DFT results

* tetragonal AgAlTe₂ (I4̄2d): GGA-PBE electron effective mass m* 0.10 m_e